{"compound": "CuSi", "space_group": "Immm", "method": "GGA-PBEsol", "volume per atom [Å³/atom]": 13.7}
{"compound": "MgMoIr2", "space_group": "P4/mmm", "method": "PET-MAD-S 1.6 (machine-learned potential)", "minimum optical phonon frequency ω_min at the Γ point (imaginary modes negative) [cm-1]": 108.3}
{"compound": "Zn2OCl2", "space_group": "Fddd", "system": "uniaxial strain ∥ [001]: +1.5%, transverse dimensions constant", "method": "LAK", "calculated band gap [eV]": 3.11}
{"compound": "tantalum(V) nitride", "space_group": "Cmcm", "system": "+6.75% shear, axes [001] and [010]", "method": "LDA", "hole effective mass mh* harmonically averaged over directions [mₑ]": 0.579}
{"compound": "Ag2ZnSiS2Te2", "space_group": "C2", "method": "r²SCAN", "E_f [eV atom⁻¹]": -0.34}
{"compound": "Sc2PAs", "space_group": "R-3m", "method": "MACE-MPA-0 (machine-learned potential)", "C44 [GPa]": 74.74, "Hill-averaged Poisson ratio": 0.219, "longitudinal wave velocity of the polycrystalline aggregate [km/s]": 6.521, "transverse acoustic velocity vT in polycrystalline form [km/s]": 3.913, "θD from the mean sound velocity [K]": 477.3}
{"compound": "Ga3In3P2Sb4", "space_group": "Cm", "method": "HSE", "remark": "doubtful: it includes the strain energy of another functional's geometry", "E_f [eV atom⁻¹]": -0.23}
{"compound": "Ca3YPt4", "space_group": "I4/mmm", "system": "uniaxial strain ε = -1.5% along [001]", "method": "r²SCAN", "unit cell dimension a [Å]": 4.933, "c [Å]": 13.67, "D_calc [g/cm3]": 9.877, "avg. NN distance rNN [Å]": 2.978, "shortest Ca–neighbor distance in the first coordination shell [Å]": 2.966, "largest Ca–ligand distance in the first coordination shell [Å]": 3.489}
{"compound": "Li2InBS4", "space_group": "Ama2", "method": "GGA-PBEsol", "D_calc [g/cm3]": 3.008, "avg. NN distance rNN [Å]": 2.104, "unit cell dimension a [Å]": 7.843, "b [Å]": 7.897, "c [Å]": 9.546}
{"compound": "Co3Ni", "space_group": "P6_3/mmc", "method": "TPSS", "magnetization M [μB per atom]": 1.39}
{"compound": "Ni5Au2Sn", "space_group": "I4/mmm", "method": "vdW-DF-cx", "remark": "doubtful: it includes the strain energy of another functional's geometry", "E_f [eV atom⁻¹]": 0.02}
{"compound": "C5FeO5", "space_group": "C2/c", "system": "at a pressure of 1 GPa", "method": "r2SCAN+rVV10", "me* [mₑ]": 3.52}
{"compound": "MnPb4", "space_group": "Fmmm", "method": "r²SCAN", "remark": "not the ground state", "maximum spin magnetic moment on a single atom [μ_B]": 3.932}
{"compound": "Mg2AgAlTe4", "space_group": "I-42m", "system": "-0.5% (100) biaxial strain", "method": "HSE", "calculated direct band gap [eV]": 2.638, "hole effective mass mh* harmonically averaged over directions [mₑ]": 0.477, "energy relative to the unstrained structure [meV atom⁻¹]": -0.089, "average in-plane stress (tensile positive) [GPa]": -0.232}
{"compound": "B8AsP3Sb4", "space_group": "C2", "method": "LAK", "remark": "doubtful: it includes the strain energy of another functional's geometry", "E_f [eV atom⁻¹]": 0.05}
{"compound": "V3WCo2Ge3", "space_group": "Amm2", "method": "AM05", "remark": "doubtful: it includes the strain energy of another functional's geometry", "E_f [eV atom⁻¹]": -0.27}